triclinic Sb2SnTeSe4 (P1) / MS-B86bl / directionally averaged hole effective mass (harmonic mean): 0.637 m_e